DFT results

formula & case & method & remark & result \\
\hline
CHNH* on Si-terminated t-MoSi₂(112) & - & r²SCAN+rVV10//rev-vdW-DF2 & the same calculation in rev-vdW-DF2 missed its lab check & formation energy taking CH₄(g), NH₃(g) and H₂(g) as reference states 1.66 eV \\
Ni(CH3C(O)CHC(CH2)O)(acac) adsorbed on Si-terminated NiSi2(111) & acac: acetylacetonate & rev-vdW-DF2 & this method missed its lab check; some starts fell apart, so it may be short-lived & energy of formation from Ni(s), CH₄(g), H₂O(g) and H₂(g) 8.60 eV \\
CH₃CH₂O adsorbed on Rh(111) already carrying 6.0 Cl adatoms per square nanometre & lateral cell area: 1.01 nm² & optB88-vdW//rev-vdW-DF2 & the same calculation in rev-vdW-DF2 missed its lab check on clean surfaces & formation energy taking CH₄(g), H₂O(g) and H₂(g) as reference states 1.39 eV; adsorption energy penalty vs. the clean surface (positive = weaker binding) 0.29 eV \\
CH₃CO* on CO-precovered Ir(111), 7.8 CO nm⁻² & lateral cell area: 1.03 nm² & RPBE//rev-vdW-DF2 & the same calculation in rev-vdW-DF2 missed its lab check on clean surfaces; the layer rearranges into a higher form than its reference, and a lower one may exist & formation energy taking CH₄(g), H₂O(g) and H₂(g) as reference states 3.15 eV; adsorption energy penalty vs. the clean surface (positive = weaker binding) 0.93 eV \\